Calculated properties

compound & case & functional & remark & Co 2p3/2 binding energy (referenced to the vacuum level of the adsorbate-free surface, calibrated to one measured line) [eV] \\
\hline
p(2×2) asymmetric-dimer reconstruction of clean Si(100) & Co atom (bonded to 6 C, and to Si of the surface) of intact adsorbed CoCp(CO)2, adsorbed at an areal density of 0.85/nm² & r2SCAN ΔSCF on r2SCAN+rVV10 geometries & its lab check passed, but had no case like this; partly dissociated, with a bond stretched by over 18%; its calibration, in a metal, may not carry over; less sure, as electrons probably drifted into a level that the hole pulls down; less sure for a transition metal in a compound & 786.14 \\